Calculations on O at a vacancy trap on the Al sublattice of cubic trinickel aluminide (space group Pm-3m) (O coordinated by 4 Ni and 1 Al) with r2SCAN (remark: run without spin, though r2SCAN would give the crystal moments) yield a nearest O–Ni separation of 1.86 angstrom, a nearest O–Al separation of 1.89 angstrom and an off-center displacement of O from the vacancy at the nearest ideal Al site of 1.75 angstrom.